Computed values

According to PET-MAD-S 1.6 (machine-learned potential), MoNb2HfN4 (Cm) has a bulk modulus B0 of 237 GPa.

According to EAM (force field), Ni2CoFe2 (I4mm) (remark: doubtful: it relaxed to a cell whose proportions differ from the given one's by over 8%) has a bulk modulus B0 of 141 GPa.

At the GFN1-xTB (tight binding) level, In3P2As (Pmn21) shows a bulk modulus B0 of 62 GPa.

According to PET-MAD-S 1.6 (machine-learned potential), Nb6CN5 (P2/m) has a bulk modulus B0 of 269 GPa.

At the PET-MAD-S 1.6 (machine-learned potential) level, BaLaAu10 (Pmmm) shows a bulk modulus B0 of 93 GPa.

According to DFT-LDA, tetragonal WO3 (P4/nmm) has a bulk modulus B0 of 210 GPa. Experiment gives WO3 (P21/c) a bulk modulus of 27 GPa.

At the PET-OMat-S+D3(BJ) (machine-learned potential) level, In4Te2SeS (P3m1) shows a bulk modulus B0 of 27 GPa.

At the DFT (PBE) level, cubic perovskite ZrPbO3 shows a bulk modulus B0 of 157 GPa. In the lab, ZrPbO3 (orthorhombic perovskite, Pbam) shows a bulk modulus of 154 GPa.

At the MACE-MPA-0 (machine-learned potential) level, TaZrPb2O6 (Fm-3m) shows a bulk modulus B0 of 152 GPa.

According to DFT-LDA, CdHgS2 (P-4m2) has a bulk modulus B0 of 65 GPa.

According to MACE-MPA-0 (machine-learned potential), CoPdTi2Si4 (Pm) has a bulk modulus B0 of 129 GPa.

At the SevenNet-l3i5 (machine-learned potential) level, LaIrGe (I41md) shows a bulk modulus B0 of 104 GPa.

According to DFT-LDA, Al2NP (P3m1) has a bulk modulus B0 of 119 GPa.

At the PET-OMat-S (machine-learned potential) level, Co3Mn3AsP2 (P-6) shows a bulk modulus B0 of 162 GPa.

According to MACE-MPA-0 (machine-learned potential), TiSi3C4 (P3m1) has a bulk modulus B0 of 191 GPa.

According to SevenNet-0+D3(BJ) (machine-learned potential), Y2InN3 (Immm) has a bulk modulus B0 of 152 GPa.

According to PET-OMAD-S (machine-learned potential), ordered Sn0.375Si0.625 (R3m) has a bulk modulus B0 of 63 GPa.

According to PET-OMat-S+D3(BJ) (machine-learned potential), Zn4SSe2Te (Pm) has a bulk modulus B0 of 61 GPa.

At the GFN1-xTB (tight binding) level, SnSi5Ge6 (Pmm2) shows a bulk modulus B0 of 75 GPa.

At the DFT (PBEsol) level, ordered HgS0.5Se0.5 (P63mc) shows a bulk modulus B0 of 55 GPa.

At the MACE-MPA-0 (machine-learned potential) level, Ta2Ti2HfN5 (R3m) shows a bulk modulus B0 of 278 GPa.

At the PBE+D3(BJ) level, Al4Te2SeS (P3m1) shows a bulk modulus B0 of 29 GPa.

At the PET-OMat-S+D3(BJ) (machine-learned potential) level, PbBi6S10 (R-3m) shows a bulk modulus B0 of 38 GPa.

According to r2SCAN meta-GGA, Ni3Si (Pm-3m) (on the lattice of Ni3Ge) has a bulk modulus B0 of 176 GPa.

According to DFT (PBE), NaLaPI (P4/mmm) has a bulk modulus B0 of 41 GPa.

According to DFT (PBE), ordered SnS0.5Se0.5 (R-3m) has a bulk modulus B0 of 51 GPa.

According to DFT (PBEsol), HgZn2SeTe2 (I-4m2) has a bulk modulus B0 of 51 GPa.

At the SevenNet-0 (machine-learned potential) level, Sc2Os2O7 (Fd-3m) shows a bulk modulus B0 of 207 GPa.

According to SevenNet-l3i5 (machine-learned potential), MgPtHf4 (C2/m) has a bulk modulus B0 of 111 GPa.

At the PET-OMAD-S (machine-learned potential) level, W4V (Fmmm) shows a bulk modulus B0 of 270 GPa.

At the CHGNet 0.3.0 (machine-learned potential) level, ordered W0.75Mo0.25O3 (Cm) shows a bulk modulus B0 of 143 GPa.

According to PET-MAD-S 1.6+D3(BJ) (machine-learned potential), Al2InAs3 (I-4m2) has a bulk modulus B0 of 66 GPa.